Compound  Space group  Case  Method  Remark  Surface energy [J/m²]
AgGaTe2  I-42d, no. 122  (110)-oriented surface, 4.4 Å film  SevenNet-l3i5 (machine-learned potential)  -  0.21
ordered SnSe0.5Te0.5  R-3m, no. 166  (11-20)-oriented surface, 6.5 Å film  DFT (PBE)  doubtful: it includes the strain energy of another functional's geometry  0.39
AgIn  P-6m2, no. 187  (11-20)-oriented surface, 9.7 Å film  DFT (r2SCAN)  doubtful: it includes the strain energy of another functional's geometry  0.48
Nb2N3  P-3m1, no. 164  (10-10)-oriented surface, 5.2 Å film  DFT (r2SCAN)  -  2.05
Si5C2Ge3  I-4m2  (100) surface, 7.2 Å film  vdW-DF-cx  doubtful: it includes the strain energy of another functional's geometry  1.26
LiAg3  I4/mmm, no. 139  (100)-oriented surface, 4.0 Å film  DFT (PBEsol)  -  0.99
VTiO4  Cmmm, no. 65  (010)-oriented surface, 9.8 Å film  SevenNet-0 (machine-learned potential)  -  0.49
Fe4Co  C2/m, no. 12  (100)-oriented surface, 6.9 Å film  DFT (LDA)  doubtful: it includes the strain energy of another functional's geometry  4.03